Computed values

[TASK] a regular Si-Si bond with added Cl near the interface of SiO2 on Si(001) (model 2), 1.9 Å into the Si from interface 1 (remark: one site in one model; shallow levels aren't counted; the passivant doesn't stay bonded at the defect; the defect moves or rebonds away from this site; includes a wider rearrangement of the stack): charge state of lowest formation energy with EF at the silicon valence band edge = 1 e, defect charge state with the Fermi level at the Si conduction band edge = -1 e
[HISS] interstitial H near the interface of Si3N4 on Si(001), 4.3 Å into the amorphous Si3N4 from interface 2, bonded to 1 N at charge +1, bonded to 1 Si at charge -1 (remark: one site in one model; shallow levels aren't counted): charge state of lowest formation energy with EF at the silicon valence band edge = 1 e, defect charge state with the Fermi level at the Si conduction band edge = -1 e